| crystal | space group | case | functional | remark | result |
|---|---|---|---|---|---|
| B4 zinc monoxide | - | pair made of a hydrogen interstitial and tin on the zinc site (Hᵢ–Sn_Zn), net spin 1 μB at charge +2 and 0 μB at charge +1 | HSE | one charge is never the lowest (negative U); the pair isn't bound at some charges | total mass-weighted distortion ΔQ (+2/+1) 2.77 amu^½ Å; peak atomic displacement for the +2/+1 charge-state pair 0.32 Å |
| RuCl₂(CO)₃* + Zn* → RuCl(CO)₃* + ZnCl* on Ru(0001) predosed to 15.7 Zn per nm² | - | 1.59 nm² cell | rev-vdW-DF2 | this method missed its lab check on clean surfaces' barriers; the clean surface's cell may differ in width; the clean surface's value is doubtful; it binds differently on the clean surface | transition-state destabilization relative to the clean surface, both energies referenced to the gas (positive = less stable) 3.30 eV |
| non-crystalline In–Ga–Zn oxide with [In]:[Ga]:[Zn] = 2:3:1 | - | Zn atom (neighbours O at 1.88, 1.92, 1.96 and 2.13 Å; nearest metal In at 3.03 Å), defect-free, quenched sample 4 | LAK ΔSCF on r²SCAN geometries | not checked against measurements; a learned potential made the glass | Zn 2p BE shift vs. mean Zn BE of the defect-free film 0.11 eV |
| hydroxylated α-Al₂O₃(0001) surface with 15.3 bridging OH groups per nm² | - | C atom (in a molecule with no bond to the surface; bonded to 3 H and C) of intact adsorbed HexSH, coverage 0.73 per nm² | r²SCAN ΔSCF on r²SCAN+rVV10 geometries | its lab check passed, but had no case like this | C 1s core-level binding energy (CLBE, from the surface's pre-adsorption vacuum level, aligned to one measured peak) 289.48 eV |
| amorphous oxide of Ga and Zn in the atomic ratio 1:2 | - | Zn atom (neighbours O at 2.00, 2.13 and 2.14 Å; H at 1.65 Å; nearest metal Zn at 2.81 Å; 1.65 Å from the defect) at an O vacancy holding one H (charge 0; as H on metal; the missing O was bonded to 1 Ga and 2 Zn; nearest metals Zn at 1.7 Å, Ga at 1.9 Å, Zn at 2.3 Å, Zn at 3.2 Å and Zn at 3.4 Å) | HSE06 on r²SCAN geometries | a learned potential made the glass; it may ionize in a larger cell; this form is never the stable one in HSE06 | s-orbital spin population in the atom's PAW sphere 0.002 electrons; p-electron spin moment of the atom within its PAW sphere 0.017 electrons; d-orbital spin population in the atom's PAW sphere 0.019 electrons |
| zircon-type hafnium(IV) silicate | - | nitrogen on the oxygen site (N_O), net spin 1 μB at charge +4 and 2 μB at charge +3 | HSE | it has rearranged away from the named sites; the same atoms are lower as another defect; one charge is never the lowest (negative U); the spin is unsure; one vibration describes it poorly; from an extrapolated curve; such values missed their lab check | electron–phonon coupling strength (Huang–Rhys factor) in charge state +4, from the geometry of charge state +3 65 |
| Co diffusion along the Σ5 (001) twist grain boundary in fcc Cu | - | - | r²SCAN | this method missed its lab check | Em of the Co–vacancy complex on Cu sites, ∥ [310] 0.29 eV; Em of the Co–vacancy complex on Cu sites, ∥ [1̄30] 0.29 eV; Em(Co_i) along [310], interstitial or interstitialcy 0.32 eV; Em(Co_i) along [1̄30], interstitial or interstitialcy 0.32 eV |
| monoclinic zirconium(IV) oxide | - | pair made of niobium on the zirconium site and carbon on the oxygen site (Nb_Zr–C_O), charge -2, at a 4-fold site of O, C1 symmetry, atom: the defect's C, with 1 Nb, 3 Zr and 2 O as neighbours | r²SCAN | - | largest eigenvalue of the on-site force-constant matrix (all other atoms held fixed) 25.1 eV/Å²; self-force constant along the middle principal axis with the rest of the lattice frozen 16.6 eV/Å²; on-site force constant along the softest direction (all other atoms fixed) 13.0 eV/Å² |
| reaction CoCp(CO)* → Co(CO)* + (Cp)* on Co/Si-terminated CoSi2(110) | - | - | optB88-vdW//rev-vdW-DF2 | the same calculation in rev-vdW-DF2 missed its lab check; the path may rise further; only an estimate, as no saddle converged | activation energy (Ea) relative to the adsorbed reactant state 1.59 eV |
| free-standing (100) slab of antipolar orthorhombic (Pbca) HfO₂ with 6 cation layers | - | indexed on a 10.0 × 5.2 × 5.0 Å cell, with 1 × (O replaced by NH) on each face per 26 Å² cell | r²SCAN on r²SCAN+rVV10 geometries | not checked against measurements; the bare film is only metastable | substitution energy relative to the clean slab, per O replaced by NH, with NH₃ as reactant and H₂O as by-product (negative if exothermic) 1.125 eV |
| In3AlAs4 | P-43m | Bi on Al's site, an ordered alloy | DD-RSH-CAM | - | highest thermodynamically stable charge state 2 e; lowest value of q among the stable charge states 0.00 e |
| iPrOH adsorbed on bare bixbyite In2O3(111) | - | coverage 0.56 per nm², intact | ωB97M-V//r²SCAN+rVV10 | - | ΔE_ads (negative means binding) -1.33 eV |